Calculated properties

When CdGa2GeN4 (Pmn2_1) is calculated with r2SCAN+rVV10, the heat of formation is -0.42 eV atom⁻¹. When K8Na6Cu30Au15 (P4/mmm) is calculated with r²SCAN, the heat of formation is -0.11 eV atom⁻¹. When ScAlTeO6 (P4_2nm) is calculated with HSEsol, the heat of formation is -2.46 eV atom⁻¹. We ran r2SCAN+D4 on C8H10BN (P2_1) and found that its heat of formation is 0.00 eV atom⁻¹. When Rb3NiO3 (P2_1/c) is calculated with r2SCAN+U, the heat of formation is -1.26 eV atom⁻¹. When Nb2AsSe (P-6m2) is calculated with r2SCAN+rVV10, the heat of formation is -0.81 eV atom⁻¹. When Ba2Hf2(O2)F10 (C2/m) is calculated with r2SCAN+rVV10, the heat of formation is -3.88 eV atom⁻¹. When Cu5TaO6 (P-1) is calculated with r2SCAN+U, the heat of formation is -1.37 eV atom⁻¹. When La2YPo3 (P-3m1) is calculated with r²SCAN, the heat of formation is -1.37 eV atom⁻¹. When Pt3SnS (Pm-3m) is calculated with r²SCAN, the heat of formation is 0.19 eV atom⁻¹. When Sn2IrO6 (P42/mnm) is calculated with HSE06, the heat of formation is -1.35 eV atom⁻¹. When Al2CN (P-4m2) is calculated with r²SCAN, the heat of formation is -0.53 eV atom⁻¹. When LiBe5NOF12 (P1) is calculated with HSE06+D3, the heat of formation is -2.88 eV atom⁻¹. When Ba2Nb3O9 (P-3m1) is calculated with r²SCAN, the heat of formation is -3.10 eV atom⁻¹. We ran PBEsol on La2MgSiO6 (R-3) and found that its heat of formation is -3.25 eV atom⁻¹. We ran optB86b-vdW on Mg3Sb2 (P-3m1) and found that its heat of formation is -0.40 eV atom⁻¹. When Mg3Sb2 (P-3m1) is measured, the formation enthalpy is -313 kJ/mol (trigonal, 298 K). We ran HSE06 on LiGaO2 (Cm) and found that its heat of formation is -2.07 eV atom⁻¹. We ran r²SCAN on Eu2Cu3Ag6In8 (R-3m) and found that its heat of formation is -0.22 eV atom⁻¹. When ZnPt2O5 (Pmn2_1) is calculated with HSE06, the heat of formation is -0.74 eV atom⁻¹. We ran PBEsol on Os2B (P6_3/mmc) and found that its heat of formation is 0.01 eV atom⁻¹. When Ta2As (P4/nmm) is calculated with r2SCAN+rVV10, the heat of formation is -0.43 eV atom⁻¹. When Ag2Ti2O2(AsO4)(PO4) (Pna2_1) is calculated with r2SCAN+rVV10, the heat of formation is -2.15 eV atom⁻¹. We ran r²SCAN on CsK8Br (R-3m) and found that its heat of formation is -0.39 eV atom⁻¹. We ran r²SCAN on RuAs (P6_3/mmc) and found that its heat of formation is -0.16 eV atom⁻¹.